Ca4RhAu in P4/mmm, No. 123 / DFT (r2SCAN) / unscreened Drude ħω_p 2.65 eV / minimum unscreened plasma energy over polarizations 2.54 eV / lowest plasmon excitation energy 3.66 eV / width of the transparent region above the plasmon frequency 0.00 eV / plasmonic quality factor −ε1/ε2 at 633 nm 0.72 / solar-weighted absorptance of an optically thick sample 41 %
Ca4Hg3Cd in R-3m / DFT (r2SCAN) / unscreened Drude ħω_p 6.11 eV / minimum unscreened plasma energy over polarizations 6.03 eV / lowest plasmon excitation energy 6.78 eV / plasmonic quality factor −ε1/ε2 at 633 nm 1.2 / solar-weighted absorptance of an optically thick sample 27 % / luminous transmittance T_lum for a 10 nm thin film 50 %
BaLaPt2Sb2 in P-3m1 / r²SCAN+rVV10 / unscreened Drude ħω_p 3.34 eV / minimum unscreened plasma energy over polarizations 0.48 eV / lowest plasmon excitation energy 11.76 eV / solar-weighted absorptance of an optically thick sample 54 % / luminous transmittance T_lum for a 10 nm thin film 49 % / width of the hyperbolic frequency range 0.23 eV
ZrZn3 in P6_3/mmc, No. 194 / DFT (r2SCAN) / unscreened Drude ħω_p 4.22 eV / minimum unscreened plasma energy over polarizations 4.02 eV / lowest plasmon excitation energy 14.92 eV / plasmonic quality factor −ε1/ε2 at 633 nm 0.03 / solar-weighted absorptance of an optically thick sample 44 % / luminous transmittance T_lum for a 10 nm thin film 28 %
ScZr5C6 in C2/m, No. 12 / DFT (r2SCAN) / unscreened Drude ħω_p 4.37 eV / minimum unscreened plasma energy over polarizations 4.31 eV / lowest plasmon excitation energy 15.78 eV / plasmonic quality factor −ε1/ε2 at 633 nm 0.08 / solar-weighted absorptance of an optically thick sample 47 % / luminous transmittance T_lum for a 10 nm thin film 37 %
ZrGe in Cmcm, No. 63 / DFT (r2SCAN) / unscreened Drude ħω_p 3.41 eV / minimum unscreened plasma energy over polarizations 3.27 eV / lowest plasmon excitation energy 17.83 eV / solar-weighted absorptance of an optically thick sample 46 % / luminous transmittance T_lum for a 10 nm thin film 25 % / width of the hyperbolic frequency range 0.00 eV
Mg8AuZn2 in C2/m / DFT (r2SCAN) / unscreened Drude ħω_p 6.23 eV / minimum unscreened plasma energy over polarizations 6.00 eV / lowest plasmon excitation energy 11.02 eV / plasmonic quality factor −ε1/ε2 at 633 nm 1.3 / solar-weighted absorptance of an optically thick sample 20 % / luminous transmittance T_lum for a 10 nm thin film 17 %
CaSc2S3 in P-3m1, No. 164 / DFT (r2SCAN) / unscreened Drude ħω_p 3.15 eV / minimum unscreened plasma energy over polarizations 1.12 eV / lowest plasmon excitation energy 2.34 eV / width of the transparent region above the plasmon frequency 1.65 eV / plasmonic quality factor −ε1/ε2 at 633 nm 1.5 / solar-weighted absorptance of an optically thick sample 44 %
ZrAlGe in Cmcm / DFT (r2SCAN) / unscreened Drude ħω_p 4.73 eV / minimum unscreened plasma energy over polarizations 4.24 eV / lowest plasmon excitation energy 17.21 eV / solar-weighted absorptance of an optically thick sample 45 % / luminous transmittance T_lum for a 10 nm thin film 18 % / width of the hyperbolic frequency range 0.00 eV
RhIrZnGe in F-43m / DFT (r2SCAN) / unscreened Drude ħω_p 4.89 eV / lowest plasmon excitation energy 19.59 eV / solar-weighted absorptance of an optically thick sample 45 % / luminous transmittance T_lum for a 10 nm thin film 23 % / ⟨ε2^inter⟩ (800–2500 nm) 27
Li3Mg3In2 in R3m, No. 160 / DFT (r2SCAN) / unscreened Drude ħω_p 4.96 eV / minimum unscreened plasma energy over polarizations 4.91 eV / lowest plasmon excitation energy 11.14 eV / solar-weighted absorptance of an optically thick sample 38 % / luminous transmittance T_lum for a 10 nm thin film 7 % / width of the hyperbolic frequency range 0.00 eV
TiW3 in P4/mmm / DFT (r2SCAN) / unscreened Drude ħω_p 7.16 eV / lowest plasmon excitation energy 15.25 eV / plasmonic quality factor −ε1/ε2 at 633 nm 0.06 / solar-weighted absorptance of an optically thick sample 36 % / luminous transmittance T_lum for a 10 nm thin film 19 % / width of the hyperbolic frequency range 0.00 eV
YScGa2 in Amm2, No. 38 / DFT (r2SCAN) / unscreened Drude ħω_p 3.14 eV / minimum unscreened plasma energy over polarizations 2.61 eV / lowest plasmon excitation energy 13.74 eV / plasmonic quality factor −ε1/ε2 at 633 nm 0.01 / solar-weighted absorptance of an optically thick sample 50 % / luminous transmittance T_lum for a 10 nm thin film 35 %
Ir2AuB2 in I4/mmm / DFT (r2SCAN) / unscreened Drude ħω_p 4.96 eV / minimum unscreened plasma energy over polarizations 1.38 eV / lowest plasmon excitation energy 17.88 eV / solar-weighted absorptance of an optically thick sample 39 % / luminous transmittance T_lum for a 10 nm thin film 15 % / width of the hyperbolic frequency range 0.49 eV
CsCl-type HoHg / DFT (r2SCAN) / unscreened Drude ħω_p 4.92 eV / lowest plasmon excitation energy 7.40 eV / solar-weighted absorptance of an optically thick sample 45 % / luminous transmittance T_lum for a 10 nm thin film 27 % / ⟨ε2^inter⟩ (800–2500 nm) 16
Ba4Pd3 in R-3m / DFT (r2SCAN) / unscreened Drude ħω_p 2.50 eV / minimum unscreened plasma energy over polarizations 2.29 eV / lowest plasmon excitation energy 8.20 eV / solar-weighted absorptance of an optically thick sample 53 % / luminous transmittance T_lum for a 10 nm thin film 37 % / width of the hyperbolic frequency range 0.00 eV